When Hf$_{3}$Mo$_{2}$Pd (P4/mmm, No. 123) is calculated with r2SCAN, the resistivity at 300 K is 29 μΩ cm. We ran r2SCAN on BaMg$_{6}$Al$_{2}$ (P4/mmm, No. 123) and found that its resistivity at 300 K is 13 μΩ cm. We ran PBEsol on Y$_{3}$CuZn$_{2}$ (P$\bar{3}$m1, No. 164) (on the lattice of Y3AuZn2) and found that its resistivity at 300 K is 84 μΩ cm. We ran PBEsol on ordered Hf$_{0.75}$Zr$_{0.25}$C (P$\bar{6}$m2, No. 187) and found that its resistivity at 300 K is 13 μΩ cm. We ran PBEsol on TaNb$_{3}$CN (Imm2, No. 44) (remark: doubtful) and found that its resistivity at 300 K is 101 μΩ cm. We ran PBEsol on LuAu4In (Cmmm) and found that its resistivity at 300 K is 15 μΩ cm. When HfZr$_{4}$TaN$_{6}$ (P3m1, No. 156) is calculated with PBEsol, the resistivity at 300 K is 29 μΩ cm. When Ta2WTi3 (Amm2) is calculated with PBEsol, the resistivity at 300 K is 47 μΩ cm. When CaYPt$_{4}$Zn$_{2}$ (P$\bar{6}$m2, No. 187) is calculated with PBEsol, the resistivity at 300 K is 21 μΩ cm. We ran PBEsol on Mg$_{7}$Sn (Fm$\bar{3}$m, No. 225) and found that its resistivity at 300 K is 9 μΩ cm. We ran PBEsol on ordered TiSb$_{0.5}$P$_{0.5}$ (P6$_{3}$/mmc, No. 194) (on the lattice of Zr2SbP) (remark: doubtful) and found that its resistivity at 300 K is 56 μΩ cm. We ran r2SCAN on LaRuGa$_{5}$ (P4/mmm, No. 123) and found that its resistivity at 300 K is 29 μΩ cm. When CuZnGe (F$\bar{4}$3m, No. 216) is calculated with r2SCAN, the resistivity at 300 K is 8 μΩ cm. We ran r2SCAN on TiPtAu$_{2}$ (Cmcm, No. 63) and found that its resistivity at 300 K is 48 μΩ cm. We ran r2SCAN on ordered MgHf$_{0.5}$Zr$_{0.5}$Cu$_{2}$ (P4/mmm, No. 123) and found that its resistivity at 300 K is 16 μΩ cm. We ran PBEsol on Ba$_{2}$RuRhGe$_{2}$ (P$\bar{4}$m2, No. 115) (remark: doubtful) and found that its resistivity at 300 K is 66 μΩ cm. We ran PBEsol on YZrZn$_{2}$ (Fm$\bar{3}$m, No. 225) and found that its resistivity at 300 K is 71 μΩ cm. When Cu$_{3}$In (I4/mmm, No. 139) is calculated with r2SCAN, the resistivity at 300 K is 4 μΩ cm. When NbTi3C4 (Pmmm) is calculated with r2SCAN, the resistivity at 300 K is 17 μΩ cm. We ran PBEsol on Y$_{2}$ZrNiCu$_{2}$Al$_{3}$ (Amm2, No. 38) and found that its resistivity at 300 K is 67 μΩ cm. We ran PBEsol on Y$_{3}$InO (Pm$\bar{3}$m, No. 221) and found that its resistivity at 300 K is 23 μΩ cm. We ran r2SCAN on Zr$_{4}$AgSnC$_{2}$ (P$\bar{6}$m2, No. 187) and found that its resistivity at 300 K is 44 μΩ cm. When divanadium hydride (V$_{2}$H) (C222, No. 21) is calculated with r2SCAN, the resistivity at 300 K is 18 μΩ cm. When HfIr2Zn (Fm-3m) is calculated with PBEsol, the resistivity at 300 K is 9 μΩ cm. When Sr$_{2}$PtZn (Amm2, No. 38) is calculated with PBEsol, the resistivity at 300 K is 20 μΩ cm. We ran PBEsol on CaZn$_{2}$Al$_{2}$ (P4/mmm, No. 123) and found that its resistivity at 300 K is 9 μΩ cm. We ran PBEsol on Ta$_{4}$GaZnC$_{2}$ (P$\bar{6}$m2, No. 187) and found that its resistivity at 300 K is 28 μΩ cm. We ran PBEsol on ScZr$_{2}$Al (P4/mmm, No. 123) and found that its resistivity at 300 K is 45 μΩ cm. We ran PBEsol on TiHf2NbC2 (Pm) and found that its resistivity at 300 K is 28 μΩ cm. When Sc6Ga2N (Fm-3m) (+1% biaxial strain in the (001) plane) is calculated with PBEsol, the resistivity at 300 K is 54 μΩ cm. When Zr$_{4}$AlC$_{2}$P (P$\bar{6}$m2, No. 187) is calculated with PBEsol, the resistivity at 300 K is 34 μΩ cm. We ran PBEsol on rhodium metal (Rh) (R$\bar{3}$m, No. 166) and found that its resistivity at 300 K is 9 μΩ cm. In experiments on Rh (Fm-3m), the resistivity is 4.33 μΩ cm (polycrystal, 273 K, wrought metal).